Calculated properties

the aqueous conversion of [Ce(HO2)2(OH)(H2O)4] (roughly square antiprismatic, doublet, ligand bound by 2 O and 1 OH, protonated at O and coordinated O) to [Ce(HO2)2(OH)(H2O)] (trigonal prismatic, doublet, ligand bound by 2 O and 2 OH, protonated at coordinated O ×2), balanced by liquid water; ligand, in any protonation state: peroxide by ωB97M-V/SMD//B3LYP-D4 with no outer waters (remark: not checked against measurements) => Gibbs energy change under standard-state conditions at 25 °C -11.5 kJ mol⁻¹
SiHOCH3* → CH3O* + SiH* on Si-terminated NbSi2(10-12) by r2SCAN+rVV10//rev-vdW-DF2 (remark: the same calculation in rev-vdW-DF2 missed its lab check; the surface itself rearranges) => forward activation barrier from the adsorbed reactant 0.26 eV